Computed values

crystal & space group & case & functional & remark & formation energy [eV per atom] & experiment \\
\hline
TiNi$_{2}$Si$_{6}$ & Immm & - & WC & doubtful: it includes the strain energy of another functional's geometry & -0.33 & - \\
Ba$_{3}$Nb$_{2}$TiO$_{9}$ & P$\bar{3}$m1 & - & optB86b-vdW & doubtful: it includes the strain energy of another functional's geometry & -3.26 & - \\
AgCu$_{3}$Bi$_{3}$ & I4mm & - & MS1 & doubtful: it includes the strain energy of another functional's geometry & 0.20 & - \\
K$_{4}$BeAsP & R3m & - & PET-OMat-S (machine-learned potential) & - & -0.40 & - \\
USb$_{2}$ & P4/nmm & - & rVV10 & doubtful: it includes the strain energy of another functional's geometry & -0.24 & formation enthalpy = -176 kJ/mol (298 K) \\
Cu2VSeS3 & Cm & - & rev-vdW-DF2 & - & -0.54 & - \\
CaZnTi$_{4}$O$_{8}$ & Amm2 & - & r²SCAN+D3(BJ) & - & -2.98 & - \\
Mg$_{2}$Ir$_{4}$InGe$_{3}$ & P$\bar{4}$m2 & - & HSE & - & -0.39 & - \\
PtTe$_{5}$ & Cmmm & - & vdW-DF3-opt2 & - & -0.12 & - \\
MnIrCoSn & F$\bar{4}$3m & - & HSE & - & -0.44 & - \\
Y$_{3}$Cu$_{4}$Ge$_{4}$ & Immm & - & HSE & - & -0.73 & - \\
La$_{5}$Cd$_{2}$Sn & I4/mcm & - & PET-OMat-S (machine-learned potential) & - & -0.38 & - \\
C$_{6}$H$_{5}$IN$_{2}$ & P$\bar{1}$ & - & DFT-LDA & doubtful: it includes the strain energy of another functional's geometry & -0.08 & - \\
TaTi$_{3}$V$_{6}$W$_{2}$ & R$\bar{3}$m & R$\bar{3}$m configuration, 12% heteroatomic pairs & SevenNet-l3i5 (machine-learned potential) & - & -0.04 & - \\
Al$_{3}$B$_{5}$P$_{5}$As$_{3}$ & P3m1 & - & r²SCAN & - & -0.20 & - \\
ZrGeO$_{4}$ & R$\bar{3}$m & - & optB86b-vdW & - & -2.39 & - \\
TiSnS$_{4}$ & P2/m & - & optB88-vdW & - & -1.11 & - \\
NbZrW$_{2}$C$_{4}$ & P2/m & - & HSE & - & -0.35 & - \\
Pt2Ge3Se5 & R-3m & - & PET-MAD-S 1.6 (machine-learned potential) & - & -0.08 & - \\
Ga$_{3}$AlPSb$_{3}$ & R3m & - & OFR2 & doubtful: it includes the strain energy of another functional's geometry & -0.21 & - \\
Ru$_{3}$PtAl$_{4}$ & R$\bar{3}$m & - & SCAN & doubtful: it includes the strain energy of another functional's geometry & -1.08 & - \\
Mn$_{3}$Fe$_{2}$Pd & P3m1 & - & PET-OMat-S (machine-learned potential) & not the ground state & 0.08 & - \\
ordered Mo$_{0.5}$W$_{0.5}$Te$_{2}$ & P$\bar{6}$m2 & - & r²SCAN+rVV10 & - & -0.19 & - \\
Ti2Si2MoC5 & P3m1 & P3m1 order with 12% unlike pairs & r²SCAN & - & -0.08 & - \\
ZrAu6Al & P4/mmm & - & DFT-LDA & doubtful: it includes the strain energy of another functional's geometry & -0.26 & - \\
CsMg$_{3}$CdSb$_{3}$ & Pmm2 & - & r²SCAN & - & -0.55 & - \\
TiIrCuIn & F$\bar{4}$3m & - & PET-OMat-S (machine-learned potential) & - & -0.34 & - \\
La$_{3}$Cu$_{2}$Cd$_{4}$ & C2/m & - & PET-MAD-S 1.6 (machine-learned potential) & - & -0.29 & - \\
Cr$_{2}$VNb$_{2}$N$_{5}$ & P1 & ordered P1 structure & r²SCAN & doubtful & -1.01 & - \\
TiWSi4 & P4/nmm & - & r²SCAN & - & -0.33 & - \\
La2Rh3Al & R-3m & - & HSE & - & -1.03 & - \\
Sc4In3N7 & I4/mmm & I4/mmm order with 57% unlike pairs & vdW-DF-C09 & doubtful: it includes the strain energy of another functional's geometry & -1.40 & - \\